DFT results

Within optB88-vdW, the (100) face of Cu₅Ru [C2/m] (film thickness 3.8 Å) is found to have an electronic density of states near the Fermi level (within about 0.2 eV) of 0.849 states/eV per atom. Within HSE06, a neutral N interstitial in Ti5NbRu6 [Immm] (24-atom cell, from the pure elements) (remark: doubtful: it includes the strain energy of another functional's geometry) is found to have an energy of formation of -0.39 eV. The (100) face of actinium oxychloride [P4/nmm] (film thickness 10.5 Å) was studied in SCAN, where its valence band maximum below the vacuum level equals 5.34 eV. Within HSE06, BaAgAsTe3 [P21/m] is found to have an enthalpy of formation of -0.68 eV atom⁻¹. A Pb_{Nb} center in cubic Laves phase Cr₂Nb (1 in every 8 substituted) was studied in PBEsol, where its energy of substitution equals 1.48 eV. An Y_{In}⁰ center in CoIn₃Y₈ [P6₃mc] (supercell size: 24 atoms, reference: pure elements) was studied in HSE06 (remark: doubtful: it includes the strain energy of another functional's geometry), where its energy of formation equals 3.17 eV. Within PET-OMat-S (machine-learned potential), Y2CuTe [Cmcm] is found to have a polycrystalline shear modulus in the Voigt-Reuss-Hill approximation of 25.31 GPa, a VRH Young's modulus of 66.78 GPa, a ν (Hill average) of 0.319, an aggregate compressional wave velocity VP of 3.991 km/s, a S-wave velocity of the polycrystalline material of 2.055 km/s and a Debye temperature (elastic) of 232.6 K. KTaO3 [C2/c] was studied in r²SCAN, where its cell length a equals 11.49 Å, its length of lattice vector b equals 10.66 Å and its c equals 5.247 Å. A Re_{Ru} center in Ca₂LaO₆Ru [R-3] (1 in every 4 substituted) was studied in mBEEF (remark: doubtful: the moment doesn't fit the electron count, so bands are partly filled on this k-mesh), where its total magnetization of the cell equals 9.106 μ_B and its largest on-site spin moment equals 1.934 μ_B. Within LDA (VWN), Bi substituting for Mg in MgTiF6 [Fm-3m] (1 in 4) is found to have a total magnetization of the cell of 1 μ_B and a largest on-site spin moment of 0.249 μ_B. Within r²SCAN+D4, a Liᵢ⁰ center in ordered Cd₀.₈₇₅Zn₀.₁₂₅S [Imm2] (supercell of 32 atoms) is found to have a calculated largest energy gap near the Fermi level of 0.708 eV and a calculated ε(lowest unoccupied) − ε(highest occupied) of 0.000 eV. A Li_{Ta}⁰ center in LiO₆Sr₃Ta [R-3c] (supercell of 44 atoms) was studied in PBEsol, where its total magnetization of the cell equals 4 μ_B and its largest on-site spin moment equals 0.517 μ_B. The (111) face of Cl₆ReTl₂ [Fm-3m] (film thickness 5.6 Å) was studied in HSE06 (remark: not the ground state), where its valence band maximum below the vacuum level equals 6.81 eV. Within HISS, the (110) face of half-Heusler RuSbV (film thickness 12.7 Å) is found to have a calculated VBM–CBM gap of 0.79 eV. The (110) face of Cs₂F₆KNi [Fm-3m] (film thickness 12.5 Å) was studied in PBEsol (remark: doubtful), where its surface energy σ equals 0.31 J m-2. Within r²SCAN+rVV10, trinickel silicide [I4/mmm] is found to have an average volume per atom of 10.4 Å3/atom. Within HSE06, an Al_{Co} center (6-fold site) in Co₇Ge₆Ti₄ [Im-3m] (1 in every 14 substituted) is found to have an electronic density of states near the Fermi level (within about 0.4 eV) of 0.495 states/eV per atom. The (001) surface of MgSe2 [C2/m] (9.7 Å film) was studied in HISS+SOC (remark: doubtful: it includes the strain energy of another functional's geometry), where its surface energy σ equals 0.57 J m-2. Within PBEsol, an Ag_{Pt} center (next to 10 Pt and 2 W) in Pt₈W [I4/mmm] (1 in every 24 substituted) is found to have an energy of substitution of 0.63 eV. A Ca_{Mg} center (next to 1 Al, 4 Cu and 8 Mg) in AlCuMg₂ [P4mm] (1 in every 16 substituted) was studied in rMS-RPBEl (remark: doubtful: it includes the strain energy of another functional's geometry), where its energy of substitution equals 0.28 eV. Mg₃N₈Si₄Zn [P1] was studied in LDA (remark: doubtful: it includes the strain energy of another functional's geometry), where its enthalpy of formation equals -1.42 eV atom⁻¹. Sr substituting for K in K2Ag2TiSe4 [C222] (1 in 8) was studied in PBEsol, where its total magnetization of the cell equals 0.996 μ_B and its largest on-site spin moment equals 0.239 μ_B. An Au_{Ag} center (6-fold site) in Ag₈Ca₃ [Im-3m] (1 in every 32 substituted) was studied in r²SCAN, where its cell length a equals 9.919 Å, its mean dopant–neighbour distance over the 6 closest atoms equals 2.800 Å and its relative variation of the volume per atom equals -0.134 %. A free-standing 2D crystal of strontium iodide [R-3m] (1-layer slab) was studied in HSE06+D3, where its average nearest-neighbor distance equals 3.297 Å, its thickness between the outermost atoms equals 3.590 Å and its cell length a equals 4.789 Å.